{"formula": "Fe2CoAu", "sg": "Pmmm", "xc": "MACE-MPA-0 (machine-learned potential)", "remark": "doubtful: it relaxed to a cell whose proportions differ from the given one's by over 8%", "G_Hill [GPa]": 41.53, "Hill-averaged Young's modulus [GPa]": 114.4, "Poisson's ratio (Hill)": 0.377, "longitudinal wave velocity of the polycrystalline aggregate [km/s]": 4.304, "polycrystalline transverse sound velocity [km/s]": 1.910, "ΘD (elastic) [K]": 270.1}
{"formula": "magnesium silicon phosphide (MgSiP2)", "sg": "Pna2_1", "case": "(010) facet, thickness t = 4.0 Å", "xc": "r2SCAN+rVV10", "CBM depth below vacuum [eV]": 4.26}
{"formula": "HfZr2Ti3N6", "sg": "P1", "case": "neutral Zr vacancy (site 2 of 2), 36-atom cell, from the pure elements", "xc": "DFT (r2SCAN)", "formation energy E_f [eV]": 2.34}
{"formula": "ZrTiN(010) surface", "sg": "Cmmm", "case": "thickness t = 11.5 Å", "xc": "DFT (PBE)", "average nearest-neighbor distance [Å]": 2.146, "z_max − z_min of the slab's atomic positions [Å]": 10.56, "minimum distance between any two atoms [Å]": 2.097}
{"formula": "copper(II) selenide (CuSe)", "sg": "F-43m", "xc": "DFT (PBEsol)", "electronic DOS in a window of about ±0.2 eV centered on the Fermi energy [states/eV per atom]": 0.774, "Fermi velocity averaged over the Fermi surface [10⁵ m/s]": 5.469}
{"formula": "CrNb3S6", "sg": "P6_322", "case": "neutral V_Cr defect, supercell size: 40 atoms", "xc": "DFT (r2SCAN)", "electronic DOS in a window of about ±0.4 eV centered on the Fermi energy [states/eV per atom]": 0.258, "spin polarisation near the Fermi level [%]": 38.15, "total magnetization of the cell [Bohr magnetons]": 7.545, "largest local spin magnetic moment μ_spin [Bohr magnetons]": 2.645}
{"formula": "SnGe2O6", "sg": "C2/c", "case": "(001) surface, 5.3 Å film", "xc": "LAK", "ionization potential [eV]": 7.13}
{"formula": "GeBi4Te7", "sg": "P-3m1", "case": "neutral Te_Bi defect (site 1 of 2), relative to the pure elements, supercell of 36 atoms", "xc": "DFT-LDA", "formation energy E_f [eV]": 1.14}
{"formula": "C54 TiSi2", "sg": "Fddd", "case": "(100) surface, 4.8 Å film", "xc": "DFT (PBE)", "average nearest-neighbor distance [Å]": 2.461, "z_max − z_min of the slab's atomic positions [Å]": 3.469, "minimum distance between any two atoms [Å]": 2.438}
{"formula": "W2CSi(11-20) surface", "sg": "P-6m2", "case": "thickness t = 5.9 Å", "xc": "DFT (PBEsol)", "surface energy σ [J/m^2]": 2.85}
{"formula": "InGaNAs", "sg": "P3m1", "case": "Ge_N defect, at a (0001) biaxial strain of +2.4% (ordered structure's axes), site fraction 1/9", "xc": "DFT (PBEsol)", "cell parameter a [Å]": 3.692, "cell parameter along the c axis [Å]": 6.595, "average nearest-neighbor distance at the 4-coordinate dopant site [Å]": 2.535, "volume change per atom [%]": 1.633}
{"formula": "MoAs", "sg": "P63/mmc", "case": "neutral N interstitial, 32-atom cell, Mo-rich", "xc": "DFT (PBE)", "remark": "doubtful: it includes the strain energy of another functional's geometry", "formation energy E_f [eV]": 2.13}